Calculations on the (101̄0) inversion domain boundary with the IDB* structure in hexagonal gallium(III) nitride (GaN) (space group #186) (n-type, carrier concentration 2×10²⁰ cm⁻³) with r²SCAN yield a dilatation normal to the fault plane of 0.045 Å. With r²SCAN, we obtain for tetragonal Hf₀.₅Zr₀.₅O₂ in P42/nmc with La at 3.12% and Al at 3.12% of the cation sites and O vacancies at 1.56% of the O sites for charge neutrality (fully relaxed Hf₁₅Zr₁₅LaAlO₆₃ supercell, one special quasi-random structure) (remark: not checked against measurements; the tetragonal cell is distorted, and is tetragonal only on average; the cell is held, and may deform if free) a mean electronic dielectric constant of 4.86.